Computed values

Sr2NiAu (space group Amm2, #38) by r2SCAN → quadrupole coupling size (Au) 234 MHz, highest NQR line (Au) 130 MHz
Fe5RuIr6 (space group Immm, #71) by r2SCAN → field gradient's asymmetry (Ru) 0.77
Zr3Ir (space group Cmcm), 193Ir Mössbauer spectrum by r2SCAN → quadrupole splitting (Ir) 5.54 mm/s, field gradient Vzz (Ir) 35.9 ×10²¹ V/m², field gradient's asymmetry (Ir) 0.08
Ba7Zr(BO3)6 (space group R-3, #148), Nb(Zr), in the growth limit that most favours this defect by r2SCAN with HSE06 band edges (remark: further charges may be stable) → formation energy with Fermi level at valence band top (charge +1) -3.20 eV, formation energy with Fermi level at valence band top (charge 0) 0.26 eV, formation energy with Fermi level at valence band top (charge -1) 4.47 eV
VFeNi2 (space group P4/mmm) by r2SCAN + spin-orbit coupling → orbital moments (spins along c, Fe) 0.048 μB, orbital moments (spins along c, Ni) 0.016 μB, orbital moments (spins along a, Fe) 0.046 μB
CaIr4Si3 (space group P4/mmm, #123), Mössbauer signal from 193Ir nuclei by r2SCAN → quadrupole splitting (Ir) 1.13 mm/s, field gradient Vzz (Ir) 7.32 ×10²¹ V/m², field gradient's asymmetry (Ir) 0.00
Y8IrCu2 (space group C2/m) by r2SCAN → field gradient Vzz (Ir) 11.1 ×10²¹ V/m², field gradient's asymmetry (Ir) 0.49, quadrupole coupling size (Ir) 219 MHz, highest NQR line (Ir) 114 MHz
Tl2PbHgCl4 (space group C2/m, #12) by r2SCAN+rVV10 → quadrupole coupling size (Hg) 23.5 MHz, highest NQR line (Hg) 12.8 MHz
non-crystalline B57N31H12 (density 2.640 g/cm³) by r2SCAN+rVV10 (remark: a learned potential made the glass) → Young's modulus 394.627 GPa, mean coordination 4.128, mean bond length 1.609 Å, formation energy -0.481 eV/atom, pressure 9.005 GPa
Co2CrTe6 (space group R3, #146) by r2SCAN → elastic constant (C15) 0.6 GPa
Y4N2S3 (space group Pnnm, #58), S(N), in the growth limit that most favours this defect by r2SCAN with HSE06 band edges (remark: further charges may be stable) → formation energy with Fermi level in mid gap -0.05 eV
Ba3Lu4O9 (space group R3, #146), Lu(i), in the growth limit that most favours this defect by r2SCAN with HSE06 band edges → formation energy with Fermi level in mid gap 0.64 eV
a-Co38Fe37B25 by r2SCAN (remark: a learned potential made the glass) → Young's modulus 179.802 GPa
VIrPtZn (space group P4mm, #99), Mössbauer signal from 193Ir nuclei by r2SCAN → quadrupole splitting (Ir) 2.80 mm/s, field gradient Vzz (Ir) 18.1 ×10²¹ V/m², field gradient's asymmetry (Ir) 0.00
cubic BaSnO3 (space group Pm-3m), interstitial Sn, in the growth that favours it most by r2SCAN with HSE06 band edges (remark: further charges may be stable) → formation energy with Fermi level in mid gap 3.39 eV
Ti3Mn4Si4 (space group Immm) by r2SCAN + spin-orbit coupling → magnetic anisotropy constant 0.16 MJ/m³, magnetic anisotropy energy 0.039 meV per magnetic atom